{"formula": "Y6MoO12", "sg": "R-3", "case": "+3% uniaxial strain along [11-20], other dimensions held", "xc": "PBEsol", "elastic strain energy [meV per atom]": 8.194, "σ (uniaxial, tension positive) [GPa]": 6.317}
{"formula": "HfO8Si2Ti", "sg": "C222", "case": "-2.25% [010] uniaxial strain, lateral dimensions fixed", "xc": "PBEsol", "elastic strain energy [meV per atom]": 5.378, "σ (uniaxial, tension positive) [GPa]": -7.260}
{"formula": "L10 CoPt", "case": "uniaxial strain ε = -1% along [001]", "xc": "MEAM (force field)", "elastic strain energy [meV per atom]": 0.616, "σ (uniaxial, tension positive) [GPa]": -1.449}
{"formula": "Cd7MgSSe7", "sg": "P3m1", "case": "(0001) plane strained biaxially by -0.5%", "xc": "PBEsol", "elastic strain energy [meV per atom]": 0.358, "mean in-plane stress σ_∥ (positive = tensile) [GPa]": -0.419}